Calculated properties

Task: estimate the LDA (VWN) result for WS₂ (tungsten disulphide) (No. 205) (remark: doubtful: it includes the strain energy of another functional's geometry).
Answer: E − E_2H 652.4 meV/atom